Computed values

r²SCAN run on diamond-cubic Ge [Fd-3m], P_Ge–Si_Ge complex, at the measured lattice, charge +1, C3v symmetry, local vibrational mode: the 2nd highest of 3, 2-fold degenerate finished: change in harmonic wavenumber when the defect's silicon-28 atom is replaced by silicon-30 = -9.4 cm^-1
r²SCAN run on 2H-AlN, N_i defect, charge -3, Cs symmetry, local vibrational mode: the only one found about its light atoms, mainly a stretch of Al-N finished: ν_harm(¹⁵N) − ν_harm(¹⁴N) for isotopic substitution of the defect N = -8.6 cm^-1
r²SCAN run on cubic SeZn, Cl_Se–N_Se complex, charge 0, Cs symmetry, local vibrational mode: the 3rd highest of 4, mainly a stretch of Zn-N finished: ν_harm(¹⁵N) − ν_harm(¹⁴N) for isotopic substitution of the defect N = -15.8 cm^-1
r²SCAN run on α-quartz GeO2 [P3121], Al on Ge's site next to Si on Ge's site, charge -1, C1 symmetry, local vibrational mode: the 6th highest of 11, in a phonon gap (remark: its lab check passed, but had no case like this; may lie within the host's longitudinal optical band) finished: change in harmonic wavenumber when the defect's silicon-28 atom is replaced by silicon-30 = -5.3 cm^-1